Calculated properties

## Y$_{3}$SeBr$_{7}$ [P3m1]
r2SCAN+rVV10 results
ab-plane effective electron mass: 0.97 mₑ
electron mass parallel to the c-axis: 6.9 mₑ

## Ni$_{5}$GaSi [P4/mmm]
DFT (r2SCAN) results
N(E$_{F}$): 0.71 per eV per atom

## CoSe [Pmmn]
r2SCAN+rVV10 results
Bader volume averaged over Co sites: 12.2 Å^3
Bader volume averaged over Se sites: 26.0 Å^3

## LaAl3Si2 [P6/mmm]
DFT (r2SCAN) results
mean atoms-in-molecules (AIM) charge on La: 1.37 e
mean atoms-in-molecules (AIM) charge on Al: 1.07 e
mean atoms-in-molecules (AIM) charge on Si: -2.28 e